DFT results

- Au5InSb (gold indium antimonide) [P4/mmm]: r2SCAN+rVV10 DOS within ~0.2 eV of EF 0.311 states/eV per atom